Computed values

Formula	Symmetry	System	Functional	Remark	Result
Pb₂Sn₂Se₂TeS	Cm	-	HSE06	-	frequency of the lowest Γ-point optical mode (negative values denote imaginary frequencies) 24.76 cm⁻¹
Ga₂Al₂PAs₃	P3m1	-	r2SCAN	-	ΔE_f -0.56 eV per atom
La2CoSn	R3m	-	optB88-vdW	-	average volume per atom 25.5 Å³ per atom
LiSr₂BiO	P4/mmm	-	SG4	-	B_0 48 GPa
SrAgIn	Imm2	(001)-plane biaxial strain: -2.25%, cell clamped out of plane	MVS	-	DOS near E_F (about ±0.2 eV) 0.497 states/eV per atom
Cd₄Al	Immm	-	PBEsol	without LO-TO splitting	top zone-centre optical mode 187 cm⁻¹
CdZn2SeS2	Cc	-	MS-B86bl	doubtful: it includes the strain energy of another functional's geometry	ΔE_f -0.63 eV per atom
Ga₃Al₂P₂Sb₃	R3m	-	PET-OMat-S (machine-learned potential)	-	average volume per atom 26.0 Å³ per atom